| crystal | space group | system | theory | remark | theoretical band gap [eV] |
|---|---|---|---|---|---|
| monoclinic CrMn2I6 | C2/m | +1% biaxial strain in the (001) plane, other dimensions held | rev-vdW-DF2 | - | 0.00 |
| Cr5Ir | P4/mmm | at 2 GPa | PBEsol+DMFT | - | 0.00 |
| rhombohedral Mg5Ni3O8 | R-3m | spins parallel | r2SCAN meta-GGA | - | 2.76 |
| orthorhombic In3B2SbAs4 | Imm2 | - | HSE06 hybrid DFT | - | 0.00 |
| hexagonal SrPdAs | P-6m2 | on the lattice of BaPdAs | sX-LDA | - | 0.00 |
| SrCaZnP2 | Cmc21 | -2% biaxial strain in the (001) plane | vdW-DF | - | 1.04 |
| trigonal ordered Hf1.5Zr0.5BiP | P3m1 | - | DFT-LDA | - | 0.00 |
| TlAuS2 | Cmcm | on the lattice of KAuS2 | HSE06 hybrid DFT | - | 1.49 |
| monoclinic Mo4Pd5Pt3 | C2 | - | DFT-LDA | - | 0.00 |
| rhombohedral KTlBa2Br6 | R3 | - | sX-LDA | - | 4.74 |
| tetragonal W2MnPtNi2 | P4mm | - | HLE17 | not the ground state | 0.00 |
| Pd2CoNiSb8 | P-1 | +1.5% biaxial strain in the (001) plane | HSE06 hybrid DFT | - | 0.00 |
| trigonal AuAgCl6 | P312 | - | HSE06 hybrid DFT | - | 1.23 |
| cubic PbTiO3 | Pm-3m | - | HSE06 hybrid DFT | - | 2.72 |
| Hg3ZnS2Se2 | Cmm2 | - | B1WC | - | 0.56 |
| rhombohedral AlGaPbBr6 | R3 | - | vdW-DF-C09 | - | 2.70 |